{"compound": "a regular Ge-Ge bond near the interface of GeO2 on Ge(001) (model 2)", "system": "0.0 Å into the Ge from interface 1, total charge 0, reaction: Ge-Ge + HF → Ge-F + H-Ge", "method": "hybrid DFT (HSE06)", "remark": "one path at one site in one model; may include a change elsewhere in the stack; the products have a lower arrangement; not checked against measurements", "energy of the final state relative to the neutral site alone and HF in the gas [eV]": 0.67}
{"compound": "GaN (gallium nitride)", "system": "F_N–Fe_Ga center, most stable geometry for each charge state", "method": "DFT (r2SCAN)", "remark": "not checked against measurements", "lowest principal value of the elastic dipole (positive if it expands the crystal) (charge +2, Fermi level at the valence band top) [eV]": 4.2, "middle principal value of the elastic dipole (positive if it expands the crystal) (charge +2, Fermi level at the valence band top) [eV]": 11.2, "highest principal value of the elastic dipole (positive if it expands the crystal) (charge +2, Fermi level at the valence band top) [eV]": 11.7}